DFT results

When orthorhombic RbKNb₂O₆ (Amm2, #38) ((2+2) SL) is calculated with r2SCAN meta-GGA (remark: doubtful), the hole eff. mass (directional harmonic avg.) is 1.636 m₀.
When rhombohedral CdZn₅Se₃S₃ (R3, #146) ((1+1) SL) is calculated with TASK, the hole eff. mass (directional harmonic avg.) is 0.443 m₀.
We ran BEEF-vdW on monoclinic Na₂RhSbSe₄ (P2₁/m, #11) ((2+2) SL) (remark: doubtful: the gap is so narrow that the bands may be inverted) and found that its hole eff. mass (directional harmonic avg.) is 0.949 m₀.
We ran DFT (PBEsol) on orthorhombic B₂AsP (Pmc2₁, #26) and found that its hole eff. mass (directional harmonic avg.) is 0.325 m₀.